Computed values

Task: estimate the r2SCAN meta-GGA result for P(i) diffusion in Si2Ta (P6_222) (kick-out path (P onto the Si site, Si ejected), highest saddle in the [001] direction, P bonded to 4 Si and 5 Ta, with off-lattice host Si).
Answer: smallest ħω of the three localized P modes in a rigid host lattice 26 meV, energy quantum of the second-highest of the three localised phosphorus vibrations with the host held fixed 40 meV and highest vibrational mode energy ħω of P (host atoms fixed) 47 meV

Q: What does r2SCAN meta-GGA give for P migration by the interstitial mechanism in Ti (P63/mmc) (at the highest saddle for diffusion within the (001) plane, P next to 6 Ti, host Ti displaced off the lattice sites)?
A: The lower vibrational energy ħω of P perpendicular to the migration path (host atoms fixed) is 44 meV and the ħω of P (stiffer of two modes perpendicular to the path, fixed host) is 56 meV.